Q: What does HSE06 hybrid DFT give for oxygen vacancy with incorporated selenium near the interface between amorphous SiO2 and the amorphous InGaZnO4 beneath it (1.3 Å into the a-InGaZnO4 from interface 1) (remark: one site in one model; the glass itself may hold the carrier; includes a wider rearrangement of the stack; this method missed its lab check)?
A: The (+2/0) charge transition level above the VBM of amorphous InGaZnO4 is 2.04 eV.

Q: What does HSE06 hybrid DFT give for zinc substituting for hafnium near the interface of amorphous HfO2 on amorphous InGaZnO4 (0.5 Å deep in the a-HfO2 layer measured from interface 2, bonded to 8 O) (remark: one site in one model; involves a charge at which the stack's own anions bond to each other; not converged with the cell's size; this method missed its lab check)?
A: The (0/-2) charge transition level above the VBM of amorphous InGaZnO4 is 1.84 eV, the trap level (0/-2) below EC of a-InGaZnO4 is 0.78 eV, the (0/-2) charge transition level above the VBM of amorphous HfO2 is 1.32 eV and the trap level (0/-2) below EC of a-HfO2 is 4.23 eV.

Q: What does HSE06 hybrid DFT give for oxygen vacancy with incorporated selenium near the interface between amorphous Al2O3 and the amorphous InGaZnO4 beneath it (0.2 Å into the a-InGaZnO4 from interface 1) (remark: one site in one model; a metastable level; the passivant doesn't stay bonded at the defect; includes a wider rearrangement of the stack; an unsure charge correction; its depth differs with its charge; this method missed its lab check)?
A: The (+6/+5) charge transition level above the VBM of amorphous InGaZnO4 is 1.41 eV.